DFT results

W5Si3 in I4/mcm, W5Si3-type structure, in tension along [110], other stresses relaxed / r²SCAN (remark: past the first instability in r2SCAN) / length of the most stretched W–Si bond at 12.5% tensile strain 2.769 angstrom / length of the most stretched W–Si bond at 15% tensile strain 2.843 angstrom / length of the most stretched W–Si bond at 17.5% tensile strain 2.919 angstrom / length of the most stretched W–Si bond at 20% tensile strain 3.093 angstrom